First-principles data

Within B2GP-PLYP-D3(BJ)//ωB97X-D3(BJ), the gas-phase dissociation SnF4(SMe2) → SnF3(SMe2) + F (remark: not checked against measurements) is found to have a BDE at 0 K of 4.65 eV.